{"compound": "ZrTiAs2", "space_group": "P63mc", "method": "r2SCAN", "permittivity at 633 nm (ε1)": -0.72, "permittivity at 633 nm (ε2)": 16}
{"compound": "CaYAu4", "space_group": "Amm2", "method": "r2SCAN", "permittivity at 633 nm (ε1)": -4.8, "permittivity at 633 nm (ε2)": 18}